Simulation summary

crystal & space group & system & theory & remark & result \\
\hline
K2SeBr3I3 & R3m, rhombohedral & - & DFT (PBE) & - & average volume per atom 39.5 A^3/atom \\
In3Au & Fm-3m & - & DFT (LDA) & doubtful & mean Fermi speed 11.40 10⁵ m/s \\
K3TaNb2O9 & P4mm & +1.5% shear strain between [110] and [001] & PET-OMat-S (machine-learned potential) & - & stress in shear 0.955 GPa \\
Cu3TeS3Cl & R3m, rhombohedral & +1.6% (0001) biaxial strain, out-of-plane dimension fixed & hybrid DFT (HSE06) & - & theoretical smallest direct gap 1.822 eV \\